* ilmenite-type ZnTiO₃: G0W0@r2SCAN theoretical band gap by G0W0 5.04 eV [experiment: band gap = 3.1 eV]